Simulation summary

When monoclinic BaYLiSe3 [P2_1/m, #11] is calculated with PET-OMAD-S (machine-learned potential), the Voigt–Reuss–Hill shear modulus is 24.39 GPa, the E_VRH is 61.17 GPa, the highest zone-center phonon frequency of the computed cell is 402.5 1/cm, the Voigt-Reuss-Hill Poisson ratio ν_VRH is 0.254, the polycrystalline longitudinal elastic wave velocity vl is 3.908 km s⁻¹ and the shear sound speed (polycrystalline) is 2.244 km s⁻¹.
When cubic TaRuCoZn [F-43m, #216] is calculated with SevenNet-0 (machine-learned potential), the Voigt–Reuss–Hill shear modulus is 38.07 GPa, the E_VRH is 107.5 GPa, the elastic constant C11 is 236.5 GPa, the elastic constant C12 is 187.8 GPa, the elastic constant C44 is 51.31 GPa and the Voigt-Reuss-Hill Poisson ratio ν_VRH is 0.412.